Computed values

PET-OMat-S (machine-learned potential) gives Cr2FeAl in Pmmm (+2.4% biaxial strain in the (001) plane, other dimensions held) an energy relative to the unstrained cell of 12.57 meV/atom and a mean in-plane stress, positive in tension of 6.934 GPa.
r²SCAN predicts that tetragonal hafnium telluride Hf2Te in #139 (with the lattice vectors of Ti2Te) has a mean distance to the nearest neighbour of 2.893 Å and a mean distance from the Hf site to its 10 nearest neighbours of 2.900 Å.
PET-OMAD-S (machine-learned potential) gives rhombohedral yttrium scandium aluminum nitride YSc2AlN4 in #160 a bulk modulus of 196 GPa.
OFR2 predicts that cubic indium manganese magnesium fluoride In2MnMgF6 in #225 (remark: doubtful) has a hole mass (harmonic mean over directions) of 7.011 m_e.
LDA predicts that Ba2SrSnO in P4/mmm has a lowest optical phonon at the zone centre (negative if imaginary) of 49.58 cm⁻¹.
PBEsol predicts that rhombohedral GaSiP in #160 has a bulk modulus of 86 GPa.
PBEsol gives Ga4AlP2Bi2Sb in Cm a formation energy of -0.1 eV per atom.
r2SCAN+rVV10 gives rhombohedral tin phosphide SnP3 in #166 a calculated band gap of 0.0 eV.
r²SCAN predicts that tetragonal Ti4PtCu intermetallic in #123 (with the lattice vectors of Ti4PtAg) has a lowest optical phonon at the zone centre (negative if imaginary) of 80.40 cm⁻¹.
DD-RSH-CAM predicts that monoclinic CsKAg2ZrS4 in #3 (+2.4% biaxial strain parallel to (010)) has a calculated band gap of 3.8 eV.
HSE06 gives rhombohedral Nb3V3AlSn intermetallic in #146 a density of states within about 0.2 eV of the Fermi level of 0.787 states/eV per atom.
r²SCAN predicts that tetragonal Cs2Li2SeTe in #99 has a calculated band gap of 2.7 eV.
LDA predicts that triclinic W2NbMo intermetallic in #2 (remark: doubtful: it includes the strain energy of another functional's geometry) has an energy of mixing from WMo and WNb in the P21/m structure of -44.44 meV/atom.
HSE06 gives RbO2Cl in C2/c (remark: doubtful) an electron effective mass of 1.85 electron masses.
HISS predicts that trigonal AlB2As2Sb in #156 has a volume of 18 Å³ per atom.
TASK predicts that TiSi3C4 in P3m1 has an electron effective mass of 0.90 electron masses.